Calculated properties

cadmium zinc telluride Cd2ZnTe3 (space group P3m1), (11-20) facet, 9.2 Å film / PW91 (remark: doubtful: it includes the strain energy of another functional's geometry) / surface energy: 0.19 J/m2
A-type Y2O3(0001) surface, 17.4 Å film / r2SCAN meta-GGA / surface energy: 0.91 J/m2 [lab value: Y2O3 (cubic, Ia-3): mean surface energy = 1.66 J/m² (surface enthalpy)]
sodium lithium cobalt oxide Na2LiCo3O6 (space group C2/m), (100) facet, 18.9 Å film / PET-OMAD-S (machine-learned potential) / surface energy: 0.85 J/m2
iron nickel silicide FeNiSi2 (space group P21), (001) facet, 4.5 Å film / PET-OMat-S (machine-learned potential) / surface energy: 1.55 J/m2
IrO2 (space group P42/mnm), (100) surface, 4.5 Å film / DFT (PBE) / surface energy: 1.79 J/m2
zirconium oxide ZrO2 (space group P42/nmc), (100) facet, 5.4 Å film / revTPSS (remark: doubtful: it includes the strain energy of another functional's geometry) / surface energy: 1.72 J/m2 [lab value: ZrO2 (tetragonal, P42/nmc): mean surface energy = 0.9 J/m² (nanostructure, surface enthalpy, nanocrystalline samples, area from XRD crystallite size, oxide melt solution calorimetry)]
lithium silver fluoride LiAgF2 (space group I-42d), (110) facet, 3.7 Å film / PET-OMat-S (machine-learned potential) / surface energy: 0.21 J/m2
Na2SO4-V(010) surface, 7.3 Å film / DFT (PBEsol) / surface energy: 0.45 J/m2
RuNiGeSi(001) surface (space group P21), 14.1 Å film / SevenNet-0 (machine-learned potential) / surface energy: 1.06 J/m2
2H-AgCoO2(11-20) surface (space group P63/mmc), 5.8 Å film / DFT (PBE) / surface energy: 1.24 J/m2
aluminum tantalum oxide AlTaO4 (space group I41md), (110) facet, 9.2 Å film / MACE-MPA-0 (machine-learned potential) / surface energy: 1.07 J/m2
LaH2F(11-20) surface (space group P6/mmm), 4.1 Å film / PET-OMat-S (machine-learned potential) / surface energy: 0.45 J/m2
Au3CuSn4 (space group C2/m), (100) surface, 10.8 Å film / revPBE+D3(BJ) (remark: doubtful: it includes the strain energy of another functional's geometry) / surface energy: 1.49 J/m2
α-Co(0001) surface (space group P63/mmc), 13.9 Å film / SevenNet-l3i5 (machine-learned potential) / surface energy: 1.75 J/m2 [lab value: Co (β (HCP), P63/mmc): mean surface energy = 2.1 J/m²]
In3PAsSb(010) surface (space group Imm2), 6.5 Å film / DFT (PBEsol) / surface energy: 0.57 J/m2
Ir-Rh compound IrRh5 (space group C2/m), (100) facet, 6.6 Å film / DFT (PBEsol) (remark: doubtful: it includes the strain energy of another functional's geometry) / surface energy: 2.43 J/m2
Ge7C (space group Cm), (010) surface, 9.5 Å film / r2SCAN meta-GGA (remark: doubtful: it includes the strain energy of another functional's geometry) / surface energy: 0.94 J/m2
Ru-Ga compound Ru3Ga (space group P63/mmc), (0001) facet, 6.5 Å film / DFT (PBEsol) / surface energy: 1.90 J/m2
FePd (space group P63/mmc), (10-10) surface, 4.6 Å film / DFT (PBEsol) / surface energy: 1.78 J/m2
Ru(10-10) surface, 14.0 Å film / r2SCAN meta-GGA (remark: doubtful: it includes the strain energy of another functional's geometry) / surface energy: 3.22 J/m2
indium scandium aluminum oxide InScAl2O6 (space group P21/c), (001) facet, 10.3 Å film / r2SCAN meta-GGA / surface energy: 1.25 J/m2
Co-Cu compound CoCu (space group P-6m2), (11-20) facet, 7.4 Å film / SevenNet-0 (machine-learned potential) / surface energy: 1.88 J/m2
W (space group Im-3m), (110) surface, 4.5 Å film / BLYP+SOC (remark: doubtful: it includes the strain energy of another functional's geometry) / surface energy: 2.32 J/m2 [lab value: W (bcc, Im-3m): mean surface energy = 2.8 J/m²]
PbBr2 (space group P42/mnm), (100) surface, 17.6 Å film / revTPSS (remark: doubtful: it includes the strain energy of another functional's geometry) / surface energy: 0.12 J/m2